## bare C54-TiSi2(001), surface Ti atom (bonded to 8 Si, and to N of the adsorbate; 0.2 Å above the adsorbate-free surface's top heavy atom; one of 2 alike) beside intact adsorbed HfCp(NMe2)3, coverage 0.64 per nm²
PBEsol ΔSCF on r²SCAN+rVV10 geometries results
remark: its lab check passed, but had no case like this; the thin slab distorts; the surface is metastable, as it has a lower form; partly dissociated, with a bond stretched by over 18%; its calibration, in a metal, may not carry over
Ti 2p3/2 XPS peak position on a Fermi-referenced binding-energy scale calibrated with one measured line: 454.05 eV

## bare (100) face of TiN, surface Ti atom (bonded to 5 N, and to Cl of the adsorbate; level with the adsorbate-free surface's top heavy atom; one of 2 alike) beside intact adsorbed MoO2Cl2, coverage 0.86 per nm²
RPBE ΔSCF on r²SCAN+rVV10 geometries results
remark: its lab check passed, but had no case like this; its calibration, in a metal, may not carry over
Ti 2p3/2 XPS peak position on a Fermi-referenced binding-energy scale calibrated with one measured line: 455.03 eV